Calculated properties

bare RuAl(110) surface, surface Ru atom (bonded to 6 Al and 4 Ru, and to Si of the adsorbate; 0.1 Å above the adsorbate-free surface's top heavy atom; one of 2 alike) beside intact adsorbed SiH2, coverage 1.00 per nm² by PBEsol ΔSCF on r2SCAN+rVV10 geometries (remark: its lab check passed, but had no case like this; at best metastable, as a reacted form is lower) => Ru 3d5/2 core-level shift with respect to the substrate line 0.11 eV